Computed values

We ran ωB97M-V//ωB97X-D3(BJ) on the gas-phase ion-pair formation e⁻ + YCl3(NMe3) → YCl3⁻ + NMe3⁺ + e⁻ (remark: not checked against measurements) and found that its thermochemical reaction threshold ΔE(0 K) is 8.02 eV.

When the reactant complex of the gas-phase reaction MoCp2 + cyclo[NHSiH2NHSiH2] → MoH(cyclo[NSiH2NHSiH2])Cp2 (triplet; second reactant: a molecular model of a silazane ring of two Si; surface modeled: silicon nitride) is calculated with ωB97X-D3(BJ) (remark: a structure keeps a stray imaginary mode), the ΔS(298 K, 1 bar) relative to separated reactants is -137.4 J/(mol K).

When gaseous SF (name: sulfur monofluoride) is calculated with binary-encounter-Bethe (BEB) theory on G0W0 levels//ωB97X-D3(BJ) (remark: this method missed its lab check), the maximum total electron ionization cross section σ_max is 4.53 Å².

We ran r²SCAN on an O atom (bonded to 1 Ga and 2 Zn; to 1 Ga and 3 Zn without the defect; 1.96 Å from the defect) at interstitial H (charge +1; as a hydroxyl; nearest metals Ga at 2.4 Å, Ga at 2.5 Å, Ga at 2.6 Å, Zn at 2.9 Å and Zn at 3.1 Å) in amorphous Ga-Zn oxide (Ga:Zn = 1:1) (remark: not checked against measurements; a learned potential made the glass; includes a lasting rearrangement of the glass; without the cell's charged background, about 0.2 eV higher per unit of positive charge; with the core hole its sign may differ) and found that its O 1s BE shift (initial state only) vs. mean O BE of the defect-free film is -0.10 eV and its O 1s BE shift (initial state only, same atom, defective minus pristine) is 0.19 eV.

When SiHOCH3* → SiOCH3* + H* on Si-terminated ZrSi2(021) (c < a < b) is calculated with harmonic transition-state theory on rev-vdW-DF2 (remark: this method missed its lab check on barriers; the barrier may be too low, as DFT didn't follow the whole path), the log10 of the forward rate coefficient in s⁻¹ at 200 °C is 11.8, the log10 of the forward rate coefficient in s⁻¹ at 300 °C is 12.2, the log10 of the forward rate coefficient in s⁻¹ at 400 °C is 12.5 and the log₁₀(k_−1/s⁻¹), reverse step, per site with θ = 1 for each reacting adsorbate, T = 300 °C is 5.3.

When a Zn atom (bonded to 5 O; 3.26 Å from the defect) at an O vacancy holding one H (charge -1; as H on metal; the missing O was bonded to 2 In and 1 Ga; nearest metals Ga at 2.0 Å, In at 2.4 Å, In at 2.4 Å, Zn at 3.1 Å and Ga at 3.1 Å) in amorphous phase of In-Ga-Zn-O with 2:1:3 cation stoichiometry is calculated with LAK on r²SCAN geometries (remark: such values missed their lab check; a learned potential made the glass; it may ionize in a larger cell; metals trap two of the electrons, and in HSE06 such forms are almost never as stable as charge +1; includes a lasting rearrangement of the glass), the C_Q(⁶⁷Zn) is 8.4 MHz.

We ran HSE06-D3(BJ)//r²SCAN+rVV10 on the etch step (*O)Si(OH)3 + H2O(g) + H2O(g) → *OH + H2O(g) + Si(OH)4(g) (H2O breaking the last Si-O back bond, with a second H2O as the proton's relay; once the site has reacted with 2 H2O) on SiO2 (amorphous, free surface OH: 1.4 nm⁻²) (reacting Si initially has O nearest neighbors at 1.62, 1.63, 1.63 and 1.64 Å and loses its bond to the one at 1.64 Å, 1.45 nm² cell) (remark: one patch of a glass that a learned potential made; one site of one small amorphous model; the surface is metastable, as it has a lower form) and found that its theoretical E_g of the thin slab before reaction, surface states included is 7.07 eV, its HOMO level of the slab before the etch step (E_vac = 0) is -9.01 eV, its LUMO level of the slab before the etch step (E_vac = 0) is -1.94 eV, its theoretical gap between the highest occupied and lowest unoccupied levels of the thin slab, surface states included, after the step and loss of any gaseous product is 7.13 eV, its position of the slab's highest occupied electronic level after the step and loss of any gaseous product (vacuum level set to zero) is -8.96 eV and its lowest unoccupied orbital energy ε_LUMO of the slab relative to E_vac (post-step, any volatile product removed) is -1.84 eV.

When a surface Zn atom (bonded to 4 O; 1.3 Å below the adsorbate-free surface's top heavy atom; Zn-O 1.98 to 2.10 Å) beside the adsorbed product of the step OH* + AcOH → OAc* + H2O on hydroxylated wz-ZnO(0001) (5.6 μ-OH nm⁻²) (surface concentration Γ = 0.92 nm⁻²) is calculated with r²SCAN on r²SCAN+rVV10 geometries (remark: the slab has an unscreened polarization field; the product may have lower forms), the Bader effective charge of zinc in the ground state is 1.29 e and the Bader atomic charge q(Zn) in the core-hole final state, hole charge counted is 1.85 e.